* β-CeIr₂Si₂: r2SCAN meta-GGA maximum on-site magnetic moment 0.65 Bohr magnetons, magnetisation μ_0M 0.00 T, unsigned degree of spin polarisation at E_F 0.0 %, energy of the lowest non-ferromagnetic order relative to the ferromagnetic state -1 meV per magnetic atom
* MoReFeB₂ in Cmmm: r2SCAN meta-GGA heat of formation -0.35 eV/atom